DFT results

DFT-PBE predicts that B3 aluminium arsenide (under biaxial strain of -2% in the (001) plane) has a volumetric mass density of 3.673 g/cm3, a nearest-neighbor distance averaged over all atoms of 2.465 angstrom, a shortest center-to-vertex distance in the Al coordination polyhedron of 2.465 angstrom, a d_max from Al to its first coordination shell of 2.465 angstrom and a (001) out-of-plane strain of 1.854 %. Experimentally, unstrained AlAs (cubic, F-43m) has a density of 3.76 g/cm³ (300 K). DFT-r2SCAN predicts that Ruddlesden-Popper Sr2ZrO4 has a volumetric mass density of 5.051 g/cm3, a nearest-neighbor distance averaged over all atoms of 2.172 angstrom, a cell length a of 4.123 angstrom, a c-axis lattice parameter of 12.78 angstrom and a mean Zr-site bond distance (CN = 6) of 2.078 angstrom. PBE+D3(BJ) gives ScSb3Se3Te3 (R3m) a volumetric mass density of 6.106 g/cm3, a nearest-neighbor distance averaged over all atoms of 2.877 angstrom, a cell length a of 4.097 angstrom, a c-axis lattice parameter of 57.80 angstrom and a mean Sc-site bond distance (CN = 6) of 2.912 angstrom. PBE+D3(BJ) gives AgBiCl4 (C2/m) a volumetric mass density of 4.602 g/cm3, a nearest-neighbor distance averaged over all atoms of 2.724 angstrom, a cell length a of 11.81 angstrom, a lattice constant b of 4.033 angstrom, a c-axis lattice parameter of 7.040 angstrom and a conventional unit cell angle β of 99.28 °. DFT-r2SCAN predicts that ordered InP0.375As0.625 (Amm2) has a volumetric mass density of 5.246 g/cm3, a nearest-neighbor distance averaged over all atoms of 2.592 angstrom, a cell length a of 4.265 angstrom, a lattice constant b of 17.06 angstrom, a c-axis lattice parameter of 12.06 angstrom and a mean In-site bond distance (CN = 4) of 2.612 angstrom. PBE+D3(BJ) predicts that ordered Ta0.5Nb0.5S2 (P-6m2) has a volumetric mass density of 5.910 g/cm3, a nearest-neighbor distance averaged over all atoms of 2.466 angstrom, a cell length a of 3.301 angstrom, a c-axis lattice parameter of 11.97 angstrom and a mean Nb-site bond distance (CN = 6) of 2.466 angstrom. DFT-PBEsol gives Mg2PtLi (P63/mmc) a volumetric mass density of 5.954 g/cm3, a nearest-neighbor distance averaged over all atoms of 2.637 angstrom, a cell length a of 4.452 angstrom, a c-axis lattice parameter of 8.144 angstrom and a mean Li-site bond distance (CN = 3) of 2.570 angstrom. DFT-PBEsol predicts that zinc germanium dinitride (R3m) has a volumetric mass density of 5.980 g/cm3, a nearest-neighbor distance averaged over all atoms of 1.873 angstrom, a cell length a of 3.183 angstrom, a c-axis lattice parameter of 15.76 angstrom and a mean Zn-site bond distance (CN = 4) of 1.989 angstrom.